Calculated properties

Q: What does harmonic transition-state theory on optB88-vdW//rev-vdW-DF2 give for *CH2CH + *O → *C2H2 + *OH on Rh(211) (remark: the same calculation in rev-vdW-DF2 missed its lab check on barriers)?
A: The log10 of the forward rate coefficient in s⁻¹ per surface site at 200 °C, for unit coverages of the reactants is 1.0, the log10 of the forward rate coefficient in s⁻¹ per surface site at 300 °C, for unit coverages of the reactants is 3.0, the log10 of the forward rate coefficient in s⁻¹ per surface site at 400 °C, for unit coverages of the reactants is 4.4 and the log10 of the reverse rate coefficient in s⁻¹ per surface site at 300 °C, for unit coverages of the reacting species is -1.1.

Task: estimate the harmonic transition-state theory on r2SCAN+rVV10//rev-vdW-DF2 result for the reaction Ru(C2H5)Cp(CO)2* → Ru(CH3CH)Cp(CO)2* + H* on Ru(0001) precovered with 3.8 NH per nm² (1.59 nm² of surface per periodic cell) (remark: the same calculation in rev-vdW-DF2 missed its lab check on clean surfaces' barriers; may be too fast, as any rise to the separated fragments isn't counted).
Answer: log10(k1/s⁻¹), forward step, T = 200 °C 8.4, log10(k1/s⁻¹), forward step, T = 300 °C 9.3, log10(k1/s⁻¹), forward step, T = 400 °C 9.9 and common logarithm of the reaction probability per surface collision from the gas phase at 300 °C, layer blocking not included 0.0